DFT results

| Crystal | Symmetry | System | Theory | Result |
|---|---|---|---|---|
| SrZrSb | I4/mmm | +3.6% biaxial strain in the (001) plane | PBEsol | volume 29.7 Å³/atom |
| Au2SrBa3O | Cmme | - | MACE-MPA-0 (machine-learned potential) | bulk modulus 32 GPa |